First-principles data

crystal  system  method  remark  lower bound on log10 of the ratio of uptake rates, Cu(111) to Al2O3, at 150 °C  lower bound on log10 of the ratio of uptake rates, Cu(111) to Al2O3, at 250 °C  lower bound on log10 of the ratio of uptake rates, Cu(111) to Al2O3, at 350 °C  upper limit of log10(R_Cu(111)/R_Al2O3) for uptake at 150 °C  upper limit of log10(R_Cu(111)/R_Al2O3) for uptake at 250 °C  upper limit of log10(R_Cu(111)/R_Al2O3) for uptake at 350 °C
bare Cu(111) vs. a-Al2O3 (7.2 OH/nm²)  initial uptake of tetraisopropoxohafnium with no inhibitor, at 10 Pa precursor  transition-state theory on rev-vdW-DF2//r²SCAN+rVV10 (no better than guessing on published processes)  this method missed its lab check on sticking probabilities; first steps on ideal surfaces, not a film's selectivity; one patch of a glass that a learned potential made; the limits are for a further step that takes 1 s or no time; the slab has a lower form; this approach missed its lab check on selectivity; uptake on Al2O3 may be too high; uptake on Cu(111) may be too high  -2.8  -3.8  -4.4  0.0  -0.7  -1.7